Computed values

[DFT (r2SCAN)] ScGeSbO6 (space group P42nm) (remark: signs depend on the cell's orientation): second-harmonic generation coefficient d33 = -0.68 pm/V, second-harmonic generation coefficient d31 = 0.59 pm/V
[DFT (r2SCAN)] tetragonal AuAl5Te8 (space group P-42m, tetragonal) (remark: signs depend on the cell's orientation): second-harmonic generation coefficient d14 = -40.9 pm/V
[DFT (r2SCAN)] Y2Be2SiO7 (space group P-421m) (remark: signs depend on the cell's orientation): second-harmonic generation coefficient d14 = 0.46 pm/V
[DFT (r2SCAN)] tetragonal Sr2Ca2BiSbO (space group I4mm, tetragonal) (remark: signs depend on the cell's orientation): second-harmonic generation coefficient d33 = 2.94 pm/V, second-harmonic generation coefficient d31 = 0.44 pm/V
[DFT (r2SCAN)] cubic ZrIrSb (space group F-43m, cubic) (remark: signs depend on the cell's orientation): second-harmonic generation coefficient d14 = -53.2 pm/V
[DFT (r2SCAN)] orthorhombic BaSrSiO4 (space group P212121, orthorhombic) (remark: signs depend on the cell's orientation): second-harmonic generation coefficient d14 = -0.26 pm/V
[DFT (r2SCAN)] triclinic Sr6Ta2O11 (space group P1, triclinic) (remark: signs depend on the cell's orientation): second-harmonic generation coefficient d13 = -0.10 pm/V, second-harmonic generation coefficient d31 = 0.09 pm/V, second-harmonic generation coefficient d33 = 0.01 pm/V, second-harmonic generation coefficient d14 = 0.00 pm/V
[DFT (r2SCAN)] tetragonal rubidium tetraperoxotantalate (Rb3Ta(O2)4) (space group I-42m, tetragonal) (remark: signs depend on the cell's orientation): second-harmonic generation coefficient d14 = -0.64 pm/V